Computed values

We ran PBE on Fe4SbAs [F-43m] and found that its volume per atom is 14.8 Å3/atom.